Computed values

Ca4Ti3SnSi4O20 (space group P-1) by hybrid DFT (HSE06) → calculated band gap Eg 4.95 eV
Hf4C3N (space group R-3m) by DFT (r2SCAN) → inverse absorption coefficient α⁻¹ at 30.4 nm from time-dependent density functional theory 6.8 nm, inverse absorption coefficient α⁻¹ at 58.4 nm from time-dependent density functional theory 7.8 nm, reflectance at a wavelength of 30.4 nm from time-dependent density functional theory 3.29 %, reflectance at a wavelength of 58.4 nm from time-dependent density functional theory 25.7 %